We ran HSE06-D3(BJ)//r²SCAN+rVV10 on the reaction O-H* + HfCp(OMe)3 → O-Hf(OMe)3* + CpH (HfCp(OMe)3 = (cyclopentadienyl)trimethoxohafnium) at a full inhibitor layer of butanethiol (bound by BuSH + OH* → C4H9S* + H2O; 3.3 per nm²), less one molecule per cell, on amorphous HfO$_{2}$ film surface with an areal OH density of 6.7/nm² (1.19 nm² cell) (remark: not checked against measurements; one patch of a glass that a learned potential made) and found that its transition-state energy (relative to the separated reactants) is -0.19 eV, its activation barrier (from the adsorbed state) is 1.34 eV, its shift of the transition-state energy by the inhibitor (inhibited less uninhibited surface, each at its best site) is 1.41 eV, its reaction energy (from the separated reactants to the adsorbed products) is -1.06 eV and its reaction energy (from the separated reactants to the separated products) is -0.68 eV. When the reaction Mo(cht)(CO)3 → C10H7MoO3* + H* (by C-H scission, on the surface's metal atoms; Mo(cht)(CO)3 = tricarbonyl(cycloheptatriene)molybdenum) at a full inhibitor layer of 3-hexyne (bound by hexyne → C6H9* + ½ H2; 2.8 per nm²) on bare TiN(100) surface (1.78 nm² cell) is calculated with optB88-vdW//r²SCAN+rVV10 (remark: not checked against measurements), the transition-state energy (relative to the separated reactants) is 1.73 eV, the activation barrier (from the adsorbed state) is 2.52 eV and the shift of the transition-state energy by the inhibitor (inhibited less uninhibited surface, each at its best site) is 2.18 eV. When the reaction HfCp2Me2 → C12H15Hf* + H* (by C-H scission; HfCp2Me2 = bis(cyclopentadienyl)dimethylhafnium) at a full inhibitor layer of aniline (bound by aniline → C6H6N* + ½ H2; 1.9 per nm²) on clean Ru(0001) surface (1.57 nm² cell) is calculated with r²SCAN+rVV10 (remark: not checked against measurements), the transition-state energy (relative to the separated reactants) is -0.55 eV, the activation barrier (from the adsorbed state) is 0.39 eV, the shift of the transition-state energy by the inhibitor (inhibited less uninhibited surface, each at its best site) is 0.84 eV and the reaction energy (from the separated reactants to the adsorbed products) is -1.32 eV. We ran rev-vdW-DF2//r²SCAN+rVV10 on the reaction [C6H6N]* + Ta(NMe2)5 → NMe2* + [C6H6N]Ta(NMe2)4 (Ta(NMe2)5 = pentakis(dimethylamido)tantalum) at a full inhibitor layer of aniline (bound by aniline → C6H6N* + ½ H2; 5.4 per nm²), less one molecule per cell, on clean Cu(111) surface (1.48 nm² cell) (remark: not checked against measurements; a surface atom is drawn up, over an unknown barrier; an inhibitor lifts off the surface, over an unknown barrier; from a constrained structure, not a true saddle; the products lie above the transition state) and found that its transition-state energy (relative to the separated reactants) is 1.28 eV. We ran optB88-vdW//r²SCAN+rVV10 on the reaction [C3H4F3S]* + HfCl4 → Cl* + [C3H4F3S]HfCl3 at a full inhibitor layer of CF3C2H4SH (bound by CF3C2H4SH → C3H4SF3* + ½ H2; 6.1 per nm²), less one molecule per cell, on clean W(110) surface (1.48 nm² cell) (remark: not checked against measurements; from a constrained structure, not a true saddle; the reference layer relaxed to a lower form; the top may be a constrained point on the way into the layer) and found that its transition-state energy (relative to the separated reactants) is 1.19 eV. When the reaction O-H* + HfCl4 → O-HfCl3* + HCl at a full inhibitor layer of octylphosphonic acid (bound by OctPO3H2 + OH* → PC8H18O3* + H2O; 4.1 per nm²), less one molecule per cell, on amorphous SiO$_{2}$ film surface with an areal OH density of 4.1/nm² (1.45 nm² cell) is calculated with HSE06-D3(BJ)//r²SCAN+rVV10 (remark: not checked against measurements; one patch of a glass that a learned potential made; the reference layer relaxed to a lower form; the slab has a lower form; the top may be a constrained point on the way into the layer), the transition-state energy (relative to the separated reactants) is -0.40 eV and the shift of the transition-state energy by the inhibitor (inhibited less uninhibited surface, each at its best site) is 0.34 eV.